DFT results

When a shorted capacitor of polar (Pca21) Hf0.5Zr0.5O2 (001) between Mo(110) electrodes (8 cation planes thick, ordered alloy, bcc Mo strained to fit the film, abrupt single-domain model, polarization counted from cubic fluorite, with Al in place of all the outermost cations and 1/2 O removed for each outermost cation at its top interface, polarized away from the top interface) is calculated with r²SCAN+rVV10 (remark: not checked against measurements), the electron barrier shift ΔΦe at the upper interface (nonstoichiometric minus stoichiometric) is 1.07 eV. When tetragonal (P4mm) BaTiO3(001) sandwiched between SrO-terminated SrRuO3(001) electrodes under short-circuit conditions (17 cation planes thick, ending in TiO2, cubic perovskite SrRuO3 strained to fit the film, abrupt single-domain model, with Hf in place of all the outermost cations at its top interface, polarized away from the top interface) is calculated with RPBE on r²SCAN+rVV10 geometries (remark: not checked against measurements; a band edge may be pinned at the Fermi level), the electron barrier shift ΔΦe at the upper interface (nonstoichiometric minus stoichiometric) is -0.08 eV. When a shorted metal-ferroelectric-metal structure of Pca2_1 Hf0.5Zr0.5O2(111) with Ru(0001) as top and bottom electrodes (6 cation planes thick, ordered alloy, hcp Ru strained to fit the film, abrupt single-domain model, polarization counted from cubic fluorite, with Al in place of all the outermost cations and 1/2 O removed for each outermost cation at its top interface, polarized away from the top interface) is calculated with r²SCAN+rVV10 (remark: not checked against measurements), the electron barrier shift ΔΦe at the upper interface (nonstoichiometric minus stoichiometric) is 0.13 eV. We ran LDA on r²SCAN+rVV10 geometries on a shorted metal-ferroelectric-metal structure of Pca2_1 Hf0.5Zr0.5O2(001) with W(110) as top and bottom electrodes (single-domain ordered alloy 8 cation planes thick, atomically sharp interfaces, body-centered cubic tungsten strained to the film, top contact with yttrium replacing every outermost cation and 1/2 oxygen removed per replaced cation, polarization measured from cubic fluorite and directed away from that contact) (remark: not checked against measurements) and found that its electron barrier shift ΔΦe at the upper interface (nonstoichiometric minus stoichiometric) is 0.88 eV. We ran r²SCAN+rVV10 on a shorted capacitor of tetragonal (P4mm) PbTiO3 (001) between Pt(001) electrodes (17 cation planes thick, ending in TiO2, fcc Pt strained to fit the film, abrupt single-domain model, with Sn in place of all the outermost cations at its top interface, polarized toward the top interface) (remark: not checked against measurements; carriers spilled into the film in r2SCAN+rVV10, so barriers and fields reflect a pinned band edge, not the interface) and found that its electron barrier shift ΔΦe at the upper interface (nonstoichiometric minus stoichiometric) is 2.17 eV. When a shorted capacitor of polar (Pca21) Hf0.5Zr0.5O2 (001) between Ti-ended TiN(111) electrodes (8 cation planes thick, ordered alloy, rock-salt TiN strained to fit the film, abrupt single-domain model, polarization counted from cubic fluorite, with 1/6 O added for each outermost cation at its top interface, polarized toward the top interface) is calculated with PBEsol on r²SCAN+rVV10 geometries (remark: not checked against measurements; sensitive to spin; the reference film became distorted at an interface), the electron barrier shift ΔΦe at the upper interface (nonstoichiometric minus stoichiometric) is 0.30 eV. When a short-circuited Mo(110)/wurtzite Al0.67Sc0.33N(0001)/Mo(110) capacitor (8 cation planes thick, ordered alloy with zigzag chains of the rarer cation, bcc Mo strained to fit the film, abrupt single-domain model, with 1 N added for each outermost cation at its top interface, polarized away from the top interface) is calculated with r²SCAN+rVV10 (remark: not checked against measurements; an electrode reconstructed), the electron barrier shift ΔΦe at the upper interface (nonstoichiometric minus stoichiometric) is 1.07 eV. We ran PBEsol on r²SCAN+rVV10 geometries on tetragonal (P4mm) PbTiO3(001) sandwiched between RuO2-terminated SrRuO3(001) electrodes under short-circuit conditions (17 cation planes thick, ending in PbO, cubic perovskite SrRuO3 strained to fit the film, abrupt single-domain model, with Ba in place of all the outermost cations at its top interface, polarized toward the top interface) (remark: not checked against measurements; carriers spilled into the film in r2SCAN+rVV10, so barriers and fields reflect a pinned band edge, not the interface; a band edge is near the Fermi level in r2SCAN+rVV10, so carriers may spill into the film in the reference capacitor) and found that its electron barrier shift ΔΦe at the upper interface (nonstoichiometric minus stoichiometric) is -0.15 eV. When a shorted capacitor of wurtzite Al0.67Sc0.33N (0001) between Al(111) electrodes (8 cation planes thick, ordered alloy with zigzag chains of the rarer cation, fcc Al strained to fit the film, abrupt single-domain model, with 1/3 N removed for each outermost cation at its top interface, polarized toward the top interface) is calculated with LDA on r²SCAN+rVV10 geometries (remark: not checked against measurements; an electrode reconstructed; a band edge may be pinned at the Fermi level; an electrode reconstructed in the reference capacitor), the electron barrier shift ΔΦe at the upper interface (nonstoichiometric minus stoichiometric) is -0.55 eV.